Simulation summary

## zinc-blende aluminum arsenide, substitutional Pd on the Al site
r2SCAN with HSE06 band edges results
zero phonon line (electron capture at charge 0): 1.15 eV
relaxation energy (electron capture at charge 0): 0.16 eV
mean phonon energy (electron capture at charge 0): 38 meV
lower bound on the Huang Rhys factor (electron capture at charge 0): 4.4
classical barrier to nonradiative capture (electron capture at charge 0): 1.46 eV
emission width at 300 K (electron capture at charge 0): 0.24 eV

## Si(100)-(2×1) passivated with one H per dimer atom (two per dimer), etch step (*Si)2(*SiH)SiF + HCl(g) → (*Si)(*SiH)SiClF + *SiH (HCl breaking the Si-Si back bond), 1.18 nm² slab cell
RPBE//r2SCAN+rVV10 results
remark: not checked against measurements
adsorption energy before reaction (negative if bound): 0.10 eV
reaction energy (from the separated reactants to the product): 0.10 eV

## single Cu adatom on the Cu(111) surface
r2SCAN+rVV10 results
distance to the nearest Cu atom (at the easiest hop's saddle): 2.29 Å
height above the clean surface's outermost atom (at the easiest hop's saddle): 1.80 Å
Bader charge (at the easiest hop's saddle): 0.04 e
magnitude of its Hirshfeld spin moment (at the easiest hop's saddle): 0.00 μB

## TaNi$_2$Te$_2$ (space group #62), geometry optimized at the r²SCAN level, axis convention b < a < c
r2SCAN + SOC results
remark: without dispersion, so weakly bound layers or chains may lie too far apart
ballistic conductance per area (across the (111) plane): 0.395 ×10¹⁵ S/m²

## interstitial hydrogen just below the silicon-terminated (111) surface of NiSi$_2$, H coverage of 2.0 atoms/nm², most favorable site at most 2.58 Å beneath the surface
rev-vdW-DF2 results
largest displacement of a host atom: 0.41 Å
strain energy of the host lattice: 0.41 eV

## Cl⁻ formation from gaseous Zr(SiCl$_3$)Cl$_3$ by electron-induced ion-pair dissociation, leaving a rearranged Zr(SiCl$_3$)Cl$_2$⁺ fragment
PBE0-D3(BJ)//ωB97X-D3(BJ) results
remark: not checked against measurements
thermochemical threshold energy at 0 K: 7.93 eV

## amorphous InZnO_x (In/Zn = 1/5), In atom (bonded to 5 O; to 6 O without the defect; 3.34 Å from the defect) at interstitial H (charge -1; as a hydroxyl; nearest metals Zn at 2.4 Å, Zn at 2.5 Å, Zn at 2.5 Å, Zn at 2.5 Å and Zn at 2.6 Å)
LAK on r2SCAN geometries results
remark: such values missed their lab check, which had only other elements; a learned potential made the glass; it may ionize in a larger cell; metals trap two of the electrons, and in HSE06 such forms are almost never as stable as charge +1
quadrupole coupling C_Q of ¹¹⁵In: 116 MHz

## surface V_Si on Pd$_2$Si(11-21) (Fe$_2$P prototype, Pd/Si termination), most stable rearrangement of the surface atoms found with 1×1 periodicity
r²SCAN results
remark: not checked against measurements; the vibrations may not be converged with the k-points; may depend on the cell's size; may not be converged with the cell's size; the crystal distorts easily, so it may depend on the cell; may be far off, as the crystal is nearly unstable
Vineyard attempt frequency (across [11-2]): 57 THz